Calculated properties

a freestanding (001)-oriented HfO<sub>2</sub> thin film 4 cation layers thick, cut from the ferroelectric orthorhombic Pca2_1 phase (P ∥ c, 2 H<sub>2</sub>O(ads) per face and 1 H⁺ transferred (+ face → − face) per 26 Å² cell) was studied in LDA on r2SCAN+rVV10 geometries (remark: not checked against measurements), where its surface energy (mean of both faces, relative to the crystal and free H2O at 0 K) equals -0.62 J/m^2, its E − E<sub>ref</sub> (ref.: bulk monoclinic P21/c with isolated H<sub>2</sub>O at 0 K) equals -206.7 meV per cation and its energy of the parent bulk crystal relative to the bulk monoclinic (P21/c) phase equals 48.6 meV per cation.
Within optB88-vdW//rev-vdW-DF2, CHCHCH adsorbed on Co/Si-terminated CoSi2(110) (remark: the same calculation in rev-vdW-DF2 missed its lab check) is found to have a formation energy relative to CH<sub>4</sub>(g) and H<sub>2</sub>(g) of 2.13 eV.